Relaxed structures from a DFT study of Mg on Al's site next to Zr on Al's site in AlN (P63mc)

They can include metastable forms, forms that only their symmetry keeps from distorting, and reference structures, such as a clean host or a free molecule. Many lattices were held, and may come from another functional. Learned potentials proposed many of the starting structures, and made any amorphous part.

A supercell with the defect (78 Al, 1 Mg, 80 N and 1 Zr atoms, charge +1, net moment 1 μB), relaxed in HSE06:
160
Lattice="-12.4285 0 0 6.2142 -5.3817 9.9579 -1.5536 13.4542 0" pbc="T T T"
Al -6.206 1.793 0.003
Al -3.115 1.797 0.002
Al -12.482 1.873 0.014
Al -9.267 1.872 0.015
Al -10.875 4.5 0
Al -7.751 4.504 0.012
Al -4.663 4.481 0.009
Al -1.567 4.508 0.005
Al -12.429 7.174 0
Al -9.307 7.158 0.007
Al -6.21 7.176 0.009
Al -3.125 7.16 0.008
Al -10.834 9.798 0.004
Al -1.595 9.799 0.005
Al -7.757 9.857 0.003
Al -4.672 9.861 0.004
Al -9.252 12.555 0.005
Al -6.214 12.559 0.004
Al -3.176 12.557 0.004
N -7.764 -0.901 1.9
N -4.661 -0.898 1.902
N -1.556 -0.9 1.899
N -6.193 1.792 1.897
N -3.128 1.795 1.897
N -9.205 1.866 1.88
N -0.115 1.867 1.88
N -10.875 4.489 1.9
N -7.747 4.514 1.91
N -4.662 4.489 1.908
N -1.571 4.513 1.899
N -9.312 7.167 1.908
N -6.208 7.184 1.911
N -3.121 7.173 1.908
N -0.001 7.176 1.897
N -10.859 9.84 1.897
N -1.569 9.84 1.898
N -7.763 9.864 1.906
N -4.665 9.868 1.906
N -10.875 -1.021 1.953
Mg -10.874 0.944 2.438
Al -7.745 0.908 2.483
Al -4.66 0.896 2.491
Al -1.575 0.91 2.483
Al -9.302 3.613 2.482
Al -6.211 3.585 2.486
Al -3.107 3.589 2.485
Al -0.021 3.614 2.483
Al -10.875 6.279 2.485
Al -7.754 6.29 2.505
Al -4.667 6.277 2.504
Al -1.56 6.291 2.488
Al -9.308 8.955 2.493
Al -6.212 8.97 2.503
Al -3.122 8.958 2.494
Al 0 8.964 2.489
Al -10.839 11.618 2.516
Al -1.589 11.619 2.516
Al -7.76 11.658 2.494
Al -4.667 11.66 2.494
N -9.308 -1.808 4.404
N -6.213 -1.791 4.39
N -3.107 -1.79 4.39
N -0.014 -1.809 4.403
N -7.758 0.894 4.389
N -4.66 0.894 4.391
N -1.562 0.894 4.388
N -9.32 3.6 4.388
N -6.214 3.581 4.387
N -3.103 3.585 4.386
N -0.005 3.602 4.39
N -7.759 6.288 4.418
N -4.667 6.28 4.417
N -1.554 6.286 4.386
N 1.551 6.281 4.384
N -9.318 8.969 4.389
N -6.213 8.969 4.415
N -3.111 8.969 4.39
N 0 8.973 4.389
N 1.552 0.897 4.618
Al 1.553 -0.977 4.997
Al -7.761 -0.896 4.986
Al -4.66 -0.896 4.98
Al -1.56 -0.895 4.986
Al -9.254 1.833 4.994
Al -6.203 1.79 4.979
Al -3.115 1.792 4.977
Al -0.07 1.836 4.997
Al -7.76 4.483 4.967
Al -4.659 4.471 4.967
Al -1.561 4.497 4.975
Al 1.551 4.491 4.976
Al -9.33 7.178 4.969
Al -6.211 7.182 5.01
Al -3.101 7.179 4.97
Al 0 7.176 4.974
Al -1.559 9.85 4.988
Al -7.773 9.873 4.976
Al -4.654 9.875 4.977
Al 1.559 9.85 4.987
N -6.227 -3.573 6.873
N -3.094 -3.573 6.875
N 0.002 -3.589 6.883
N 3.105 -3.588 6.883
N -7.773 -0.891 6.879
N -4.66 -0.894 6.878
N -1.547 -0.892 6.879
N 1.552 -0.904 6.886
N -6.214 1.79 6.88
N -3.103 1.786 6.875
N -0.001 1.797 6.887
N 3.104 1.79 6.883
N -7.772 4.463 6.865
N -4.656 4.461 6.865
N -1.553 4.485 6.877
N 1.552 4.486 6.876
N -9.339 7.181 6.864
N -3.09 7.18 6.865
N 0 7.178 6.871
N -6.213 7.18 6.973
Al -7.82 6.249 7.413
Al -4.608 6.246 7.413
Al -6.214 9.035 7.437
Al -6.218 -1.776 7.466
Al -3.102 -1.776 7.468
Al -0.009 -1.799 7.477
Al 3.115 -1.797 7.475
Al -7.763 0.895 7.474
Al -4.658 0.899 7.47
Al -1.557 0.893 7.476
Al 1.55 0.892 7.472
Al -6.213 3.582 7.462
Al -3.096 3.574 7.465
Al 0 3.598 7.473
Al 3.095 3.587 7.468
Al -1.542 6.277 7.464
Al 1.541 6.28 7.463
Al -3.103 8.97 7.464
Al 0 8.967 7.469
Al 3.103 8.971 7.464
N -4.517 6.191 9.316
N 4.516 6.192 9.315
N -1.553 -4.492 9.364
N 1.554 -4.488 9.366
N 4.66 -4.49 9.363
N -4.661 -4.315 9.353
N 0.001 -1.797 9.374
N 3.106 -1.791 9.372
N -6.229 -1.744 9.358
N -3.091 -1.745 9.361
N -4.658 0.91 9.37
N -1.539 0.901 9.369
N 1.546 0.886 9.368
N 4.651 0.914 9.368
N -6.215 3.598 9.368
N -3.079 3.557 9.365
N 0.002 3.581 9.369
N 3.078 3.558 9.365
N -1.525 6.267 9.364
N 1.526 6.269 9.363
Zr -6.215 7.161 9.881
